Calculated properties

According to r2SCAN molecular dynamics, the recoil ejection of S from the surface of reconstructed bare m-HfO2 (001) doped with S on O sites (11.4 nm⁻²) (PKA: S with 6 S–Hf bonds to the surface, depth from topmost atom: 1.84 Å, E_PKA = 10.09 eV, direction: outward normal, cell: 1.06 nm², temperature: 0 K, one trajectory) has a S kinetic energy perpendicular to the surface at 72.79 fs of 0.92 eV, a S kinetic energy perpendicular to the surface at 96.79 fs of 0.47 eV, a S kinetic energy perpendicular to the surface at 129.79 fs of 0.28 eV and a S kinetic energy perpendicular to the surface at 171.79 fs of 0.20 eV.